Computed values

Within PET-MAD-S 1.6 (machine-learned potential), Ge₃La₂PdRh₂ (space group #38) is found to have a volume per atom of 20.0 Å^3/atom. Within SevenNet-l3i5 (machine-learned potential), BGa₃P₂Sb₂ (space group #8) is found to have a volume per atom of 22.0 Å^3/atom. Within HSE, CKNO (space group #160) is found to have a theoretical Eg^dir of 5.989 eV and a mh* (harmonic average over directions) of 2.693 m0. C₇H₄Cl₂O (space group #4) (under biaxial strain of +1.5% in the (001) plane) was studied in r2SCAN+D4, where its theoretical band gap Eg equals 3.02 eV.